r²SCAN run on MnSnSb in No. 69 finished: formation energy = 0.02 eV/atom
r²SCAN run on Y₂Au₂In in No. 127 finished: formation energy = -0.91 eV/atom
r²SCAN run on Sc₃RuZn₂ in No. 123 finished: formation energy = -0.51 eV/atom
r2SCAN+rVV10 run on Ta₃CSe₃ in No. 148 finished: formation energy = -0.80 eV/atom
r2SCAN+rVV10 run on RbAcTe4 in P4/nbm finished: formation energy = -1.20 eV/atom
r²SCAN run on MgCu₄P₂ in No. 136 finished: formation energy = -0.26 eV/atom
r2SCAN+rVV10 run on Ba₃Po₂Se in No. 164 finished: formation energy = -2.02 eV/atom
r2SCAN+U run on La₂CuRuO₆ in No. 2 finished: formation energy = -2.47 eV/atom
r²SCAN run on CaPd₃Bi₂ in No. 12 finished: formation energy = -0.52 eV/atom
r²SCAN run on La₂CoNi in No. 11 finished: formation energy = -0.07 eV/atom
r2SCAN+U+rVV10 run on AgMoCl6 in R-3 finished: formation energy = -0.83 eV/atom
r²SCAN run on BaMg₂V₂O₈ in No. 142 finished: formation energy = -2.96 eV/atom
r²SCAN run on TaMnRuGa in No. 216 finished: formation energy = -0.33 eV/atom
r²SCAN run on Sc₂AgSn in No. 123 finished: formation energy = -0.49 eV/atom
r²SCAN run on Ce₃Pr₂NdN₆ in No. 12 finished: formation energy = -1.64 eV/atom
r2SCAN+rVV10 run on Tl₃PmTb₂S₆ in No. 12 finished: formation energy = -1.72 eV/atom
r²SCAN run on Mn₃Fe₂Si₃ in No. 193 finished: formation energy = -0.37 eV/atom
r2SCAN+U run on Mn₃O₄F₂ in No. 12 finished: formation energy = -2.17 eV/atom
r2SCAN+U+rVV10 run on V₃SeI₃Br₄ in No. 1 finished: formation energy = -0.80 eV/atom
r²SCAN run on Zr2AuGa3 in Fmmm finished: formation energy = -0.60 eV/atom
r²SCAN run on Sc₂Pt₃In₂ in No. 12 finished: formation energy = -0.93 eV/atom
r²SCAN run on Rb₂Ni₂NpS₄ in No. 12 finished: formation energy = -1.28 eV/atom
r²SCAN run on Mn₃Fe₂ in No. 213 finished: formation energy = 0.11 eV/atom
r²SCAN run on Ga₅Bi in No. 65 finished: formation energy = 0.19 eV/atom